DFT results

r2SCAN meta-GGA predicts that an N atom (bonded to 6 Ti at 2.05 to 2.20 Å; bonded to the added Ti; in the electrode's outer plane) at Ti on Hf's site (2.1 Å into the amorphous HfO2 from the electrode's outer plane) in a stack of non-crystalline HfO₂ confined between the (001) faces of two TiN electrodes (remark: one small model of the interface; the stack has a lower, rebuilt form) has a net atomic charge of N from Bader analysis of the ground state of -1.85 e.
r2SCAN meta-GGA predicts that the B-Zn pair (B_Ga–Zn_Ga) in GaN (charge -1) has a Bader partial charge q on one nitrogen atom lying 3.4 Å from the defect center of -1.60 e, a mean Bader charge on 2 Ga atoms at 3.6 Å from the defect centre of 1.61 e, a Bader partial charge q on one nitrogen atom lying 3.6 Å from the defect center of -1.61 e, a mean Bader charge on 3 Ga atoms at 4.1 Å from the defect centre of 1.60 e and a Bader partial charge q on one gallium atom lying 4.2 Å from the defect center of 1.61 e.
r2SCAN on r2SCAN+rVV10 geometries gives an N atom (bonded to 2 C, and to Hf of the surface) of intact adsorbed pyridine on fluorinated (001)-oriented m-HfO₂ slab with 7.6 bridge-bonded F atoms per nm² (coverage 0.95 per nm²) (remark: one of several forms of this termination; the surface is metastable, as it has a lower form) a Bader atomic charge q(N) in the electronic ground state of -1.36 e, a Bader charge on N in the core-hole state, including the charge of the hole of -1.21 e and a Bader electrons gained by the adsorbate upon core-hole creation (overestimates the charge transfer) of 0.14.
r2SCAN on r2SCAN+rVV10 geometries predicts that an N atom (in C12H33N4Zr; bonded to 2 C and Zr; one of 2 alike) of reacted Zr(NEtMe)4 (turned into C12H33N4Zr (with H from the slab, on Ga and O)) on amorphous InGaZnO4 with 6.9 OH per nm² (coverage 0.43 per nm²) (remark: one small patch, and a learned potential made the glass; the surface is metastable, as it has a lower form; other products may be lower) has a Bader atomic charge q(N) in the electronic ground state of -1.27 e, a Bader charge on N in the core-hole state, including the charge of the hole of -1.20 e, a Bader electrons gained by the adsorbate upon core-hole creation (overestimates the charge transfer) of 0.18 and a spread of the N 1s initial-state shifts across like atoms (highest minus lowest) of 0.12 eV.
r2SCAN meta-GGA gives the N-Ti pair (N_O–Ti_Zr) in monoclinic ZrO₂ (charge -1, on the O site with 4 Zr at 2.15 to 2.27 Å, atom: N with 1 Ti at 1.94 Å and 3 Zr at 2.17 to 2.29 Å, part of the defect) a ground-state q_Bader(N) of -1.58 e.
r2SCAN on r2SCAN+rVV10 geometries gives a surface N atom (bonded to 2 H, and to O of the adsorbate; donating an H bond to O; 0.7 Å above the adsorbate-free surface's top heavy atom) beside reacted O3 (split into O2 (on Si) and H2NO (with NH2 from the slab, with no bond to the surface)) on amorphous Si₂N₂O terminated with 1.7 NH₂, 3.4 OH and 3.4 NH per nm² (coverage 0.85 per nm²) (remark: one small patch, and a learned potential made the glass; the surface is metastable, as it has a lower form; other products may be lower; less sure, as electrons probably drifted into a level that the hole pulls down) a Bader charge on N in the core-hole state, including the charge of the hole of -0.68 e.
r2SCAN on r2SCAN+rVV10 geometries gives an N atom (in C6H18N3Ti; bonded to 2 C and Ti; one of 2 alike) of the adsorbed product of the step Ti(NMe2)4 → Ti(NMe2)3* + NMe2* on adsorbate-free Ni(111) (coverage 1.20 per nm²) (remark: the product may have lower forms; the hole is probably overscreened in this small cell) a Bader charge on N in the core-hole state, including the charge of the hole of -1.18 e and a Bader electrons gained by the adsorbate upon core-hole creation (overestimates the charge transfer) of 0.71.
r2SCAN meta-GGA gives an N atom (bonded to 1 C at 1.32 Å and 5 Ti at 2.26 to 2.46 Å; bonded to the added C; in the electrode's outer plane) at interstitial C (1.3 Å outside the electrode's outer plane) in a stack of stack of ZrO₂ (monoclinic, (010) orientation) between TiN(001) electrodes with its oxygen content raised by 5.5 atoms/nm² (remark: one small model of the interface) a net atomic charge of N from Bader analysis of the ground state of -1.62 e.
r2SCAN on r2SCAN+rVV10 geometries gives a surface N atom (bonded to Si, and to S of the adsorbate; 1.1 Å above the adsorbate-free surface's top heavy atom; one of 2 alike) beside reacted SF6 (split into F2S (on N) and 4 × F (on Si)) on pristine (0001) facet of β-phase Si₃N₄ (coverage 0.67 per nm²) (remark: the surface is metastable, as it has a lower form; other products may be lower) a Bader atomic charge q(N) in the electronic ground state of -1.85 e, a Bader charge on N in the core-hole state, including the charge of the hole of -1.43 e and a spread of the N 1s initial-state shifts across like atoms (highest minus lowest) of 0.16 eV.
r2SCAN meta-GGA predicts that the C-C pair (C_N–C_N) in c-BN (charge 0, atom: N with 4 B at 1.57 to 1.60 Å, 2.6 Å from the defect) has a ground-state q_Bader(N) of -2.15 e and a N Bader charge variation ΔQ with respect to the perfect lattice of 0.04 e.
r2SCAN meta-GGA gives Ti on Al's site next to Zr on Al's site in wurtzite AlN in P63mc (charge -2, atom: N with 2 Al at 1.78 Å, 1 Zr at 2.09 Å and 1 Ti at 2.10 Å, 2.1 Å from the defect) a ground-state q_Bader(N) of -2.13 e and a N Bader charge variation ΔQ with respect to the perfect lattice of 0.27 e.
r2SCAN on r2SCAN+rVV10 geometries predicts that a surface N atom (bonded to 3 Ta, and to Ta of the adsorbate; 0.2 Å above the adsorbate-free surface's top heavy atom) beside the adsorbed product of the step N-TaCl4* + NH2 → N-TaCl3(NH2)* + Cl (earlier: TaCl5 binds at N-H and loses Cl as HCl) on θ-TaN(0001), with a full layer of NH in the places of the next N (coverage 1.12 per nm²) (remark: an idealized termination; the product may have lower forms) has a Bader atomic charge q(N) in the electronic ground state of -1.50 e and a Bader charge on N in the core-hole state, including the charge of the hole of -1.28 e.